First-principles data

Crystal, Symmetry, Method, Density of states within about 0.4 eV of the Fermi level [states/eV per atom]
B4Co4La, "P42/n, #86", MS-PBEl, 0.516